Computed values

With rev-vdW-DF2, we obtain for the band of the symmetric Si-C stretch of CH3 bonded to Si (one mode per cell) on amorphous SiO2 with 4.1 Si-CH3 per nm² (1.5 nm² surface cell) (remark: not checked against measurements; one small patch, and a learned potential made the glass; less sure, as it couples to atoms that were held) an infrared intensity per cell for polarization perpendicular to the surface of 2.5 km/mol.